Ti4TaC5 (I4/mmm) by WC → density of electronic states g(E) within roughly 0.2 eV on either side of the Fermi level 0.219 states/eV per atom
HfTiTaN3 (P3m1) by r2SCAN → density of electronic states g(E) within roughly 0.2 eV on either side of the Fermi level 0.376 states/eV per atom
rhombohedral WNbCSi (R3m, No. 160) by PBE → density of electronic states g(E) within roughly 0.2 eV on either side of the Fermi level 0.777 states/eV per atom, average vF 3.948 10⁵ m/s
Nb2CO (R-3m) by PBEsol → density of electronic states g(E) within roughly 0.2 eV on either side of the Fermi level 0.297 states/eV per atom, average vF 7.260 10⁵ m/s
trigonal Re2SeTe3 (P3m1, No. 156) by PBEsol → density of electronic states g(E) within roughly 0.2 eV on either side of the Fermi level 0.957 states/eV per atom, spin polarization P close to the Fermi level 19.36 %, largest atomic spin magnetic moment 0.337 μB
monoclinic Ni3Sn2Sb2 (C2/m, No. 12), uniaxial strain ε = -1.5% along [001] by LDA → density of electronic states g(E) within roughly 0.2 eV on either side of the Fermi level 0.403 states/eV per atom, strain energy 1.527 meV per atom, stress along the uniaxial loading direction (positive for tension) -1.905 GPa
rhombohedral TiTaSi2 (R-3m, No. 166), biaxially strained by +2% in the (0001) plane by WC → density of electronic states g(E) within roughly 0.2 eV on either side of the Fermi level 0.613 states/eV per atom, average vF 4.066 10⁵ m/s
rock-salt silicon carbide by r2SCAN → density of electronic states g(E) within roughly 0.2 eV on either side of the Fermi level 0.128 states/eV per atom
hexagonal Co4GeSi (P-6m2, No. 187) by PBE → density of electronic states g(E) within roughly 0.2 eV on either side of the Fermi level 0.950 states/eV per atom
WZrS4, freestanding sheet, fixed WMoS4 cell by PBE → density of electronic states g(E) within roughly 0.2 eV on either side of the Fermi level 0.460 states/eV per atom
monoclinic In2Sb2SeTe5 (Pm, No. 6) by r²SCAN+D3(BJ) (remark: doubtful) → density of electronic states g(E) within roughly 0.2 eV on either side of the Fermi level 0.074 states/eV per atom
tetragonal Ba2NbSnO6 (P4/mmm, No. 123), biaxially strained by -2.25% in the (001) plane by PBE → density of electronic states g(E) within roughly 0.2 eV on either side of the Fermi level 0.309 states/eV per atom